Simulation summary

We ran DD-r²SCAN on a substitutional palladium impurity at the silicon site in α-quartz SiO$_{2}$ (net spin 0 μB at charge -2 and 1 μB at charge -3) (remark: a lower electronic state was found; an unsure charge correction; one vibration describes it poorly; a lower state was found; such values missed their lab check) and found that its Huang–Rhys factor for lattice relaxation after the charge-state change -3 → -2, evaluated in charge state -2 is 86, its 1D effective phonon energy ħΩ, charge -2, -2/-3 CCD is 19 meV, its Huang–Rhys factor for lattice relaxation after the charge-state change -2 → -3, evaluated in charge state -3 is 91, its 1D effective phonon energy ħΩ, charge -3, -2/-3 CCD is 18 meV and its spectral width of the emission at T = 0 K (h⁺ capture, initial q = -3) is 0.54 eV. When a SrRuO$_{3}$/t-PbTiO$_{3}$ (P4mm)/SrRuO$_{3}$ (001) junction with SrO-terminated electrodes at zero bias (short circuit) (17 cation planes thick, ending in TiO2, cubic perovskite SrRuO3 strained to fit the film, abrupt single-domain model) is calculated with r²SCAN+rVV10 (remark: not checked against measurements), the out-of-plane strain at the film center relative to bulk with the same in-plane lattice parameters is -4.0 % and the average out-of-plane polar cation–anion displacement in the bulk is 0.41 Å. We ran LAK + Boltzmann transport with a constant mean free path on PtCaSi [Pnma] (r2SCAN structure, axes b < a < c) (remark: not checked against measurements) and found that its transverse orbital magnetoresistance ratio averaged over three axes for field times mean free path of 100 T nm is 1.7 %, its transverse orbital magnetoresistance ratio averaged over three axes for field times mean free path of 1000 T nm is 37 %, its longitudinal orbital magnetoresistance Δρ/ρ at Bℓ = 100 T nm, averaged over three axes is 0.74 % and its longitudinal orbital magnetoresistance Δρ/ρ at Bℓ = 1000 T nm, averaged over three axes is 18 %. We ran ωB97M-V//ωB97X-D3(BJ) on gaseous HfFCl (name: chlorofluorohafnium) (remark: not checked against measurements; spin-contaminated) and found that its anion vertical detachment energy is 1.27 eV. We ran r²SCAN+rVV10//rev-vdW-DF2 on the surface step SiI(ads) → I(ads) + Si(ads) on NiSi$_{2}$(111) with Si termination (remark: the same calculation in rev-vdW-DF2 missed its lab check; the saddle is mainly another motion than the bond's breaking) and found that its forward activation barrier from the adsorbed reactant is 0.45 eV. When the reaction O-H* + Hf(NMe2)4 → O-Hf(NMe2)3* + HNMe2 (Hf(NMe2)4 = tetrakis(dimethylamido)hafnium) at a full inhibitor layer of methoxytrimethylsilane (bound by SiMe3(OMe) + H* → SiC3H9* + CH4O; 2.5 per nm²), less one molecule per cell, on amorphous HfO$_{2}$ with 6.7×10¹⁴ OH/cm² (1.19 nm² cell) is calculated with rev-vdW-DF2//r²SCAN+rVV10 (remark: not checked against measurements; one patch of a glass that a learned potential made), the energy of the adsorbed products relative to the separated reactants is -1.15 eV and the ΔE$_{rxn}$ (separated reactants → separated products) is -1.15 eV. We ran r2SCAN on P on C's site next to P on Si's site in 4H-SiC [P63mc] (in its lowest form at each charge) (remark: not checked against measurements) and found that its algebraically smallest eigenvalue of P$_{ij}$, the elastic dipole tensor, in the 0 charge state (positive if the crystal expands) is 13.3 eV, its median of the three elastic dipole tensor eigenvalues for the defect with charge 0 (positive when the crystal tends to expand) is 14.5 eV and its highest principal component of the elastic dipole tensor, P$_{max}$ (charge state 0, positive for expansion of the host) is 19.4 eV. When single Al atom on free-standing monolayer 1H-WSe$_{2}$ with a single W vacancy is calculated with rev-vdW-DF2 on r²SCAN+rVV10 geometries (remark: the same calculation in r2SCAN+rVV10 missed its lab check), the E$_{sheet}$ + E$_{free}$ atom − E$_{sheet}$+atom at the most stable site is 6.09 eV and the ΔE at the most stable site, relative to an adatom on the defect-free sheet is -5.20 eV. When the clean Mo(110) surface after uptake of 14.3 Br atoms/nm² (0.84 nm² cell) is calculated with RPBE//r²SCAN+rVV10 (remark: a rebuilt layer, which a real surface needn't reach; r2SCAN+rVV10 missed its lab check on level shifts), the E$_{vac}$ − E$_{F}$ is 5.51 eV and the work function change relative to the unmodified surface is 1.13 eV. When a surface W atom (bonded to 10 W, and to Al of the adsorbate; level with the adsorbate-free surface's top heavy atom; one of 3 alike) beside reacted AlEt3 (split into C2H5Al (on W) and 2 × C2H5 (on W)) on bare W(110) (coverage 0.88 per nm²) is calculated with PBEsol ΔSCF on r²SCAN+rVV10 geometries (remark: its lab check passed, but had no case like this; other products may be lower), the W 4f7/2 XPS peak position on a Fermi-referenced binding-energy scale calibrated with one measured line is 31.00 eV and the W 4f7/2 chemical shift referenced to the substrate's own W 4f7/2 line is -0.40 eV. We ran r2SCAN on a free-standing 2.19 nm thick (100) film of AlPt [P2$_{1}$3] (18 atomic layers, both faces Al/Pt-terminated and cut 0.92 Å above the next Al/Pt layer, 300 K, current along the less conductive in-plane <100> axis, by projection on atomic spheres) and found that its fraction of the ballistic conductance carried by layer 1 from the top (Al/Pt) is 8.4 %, its fraction of the ballistic conductance carried by layer 2 from the top (Al/Pt) is 8.5 %, its fraction of the ballistic conductance carried by layer 3 from the top (Al/Pt) is 4.3 %, its fraction of the ballistic conductance carried by layer 4 from the top (Al/Pt) is 5.3 %, its fraction of the ballistic conductance carried by layer 5 from the top (Al/Pt) is 3.7 % and its fraction of the ballistic conductance carried by layer 6 from the top (Al/Pt) is 3.7 %. When a freestanding (001)-oriented monoclinic Hf$_{0.5}$Zr$_{0.5}$O$_{2}$ (P21/c) thin film with a thickness of 6 cation layers (Hf and Zr in alternate planes, with 4 H2O taken up on each face per 27 Å² cell) is calculated with one-shot HSE06 on r²SCAN+rVV10 orbitals and geometries (remark: not checked against measurements), the total energy referenced to the bulk monoclinic (P21/c) crystal and isolated H$_{2}$O molecules at T = 0 K is -159.9 meV per cation and the polymorph energy of the bulk from which the slab was cut, measured from the monoclinic (P21/c) bulk is 0.1 meV per cation.